Ge3Sc2Se3Te3 (space group C2/m, #12); PBE; ⟨dNN⟩ (Sc site, 6-fold coordination) 2.868 Å